DFT results

## NbO$_{4}$V(010) surface in P2$_{1}$/c, film 4.7 angstroms in thickness
GGA-PBEsol results
CBM depth below vacuum: 5.02 eV